Crystal	System	Method	Remark	He kinetic energy after reflection [eV]	Energy ratio E1/E0 of the scattered He projectile [%]	off-normal exit angle of the reflected He projectile [°]	Angle through which the reflected He projectile is deflected from its original direction [°]
uncovered W(100) substrate	one impact of a neutral 8 eV He atom, incident along the normal, on a line that passes 0.46 Å from W at the top and 1.80 Å from W 1.5 Å below the top, slab at 0 K	r²SCAN molecular dynamics	not checked against measurements; one trajectory, not a mean	7.52	94.0	39	141